amorphous Si3N4 with 4.3 F and 4.3 NH per nm², reaction N-H* + Mo(PhEt)2 → N-Mo(PhEt)(PhEt·H)* (Mo(PhEt)2 = bis(ethylbenzene)molybdenum), 1.16 nm² cell | r2SCAN+rVV10 (remark: one patch of a glass that a learned potential made; the slab has a lower form) | atoms-in-molecules (AIM) charge of the reacting N atom at the transition state: -2.10 e | atoms-in-molecules (AIM) charge of the reacting H atom at the transition state: 0.26 e | atoms-in-molecules (AIM) charge of the reacting Mo atom at the transition state: 1.32 e | atoms-in-molecules (AIM) charge of the reacting C atom at the transition state: -0.19 e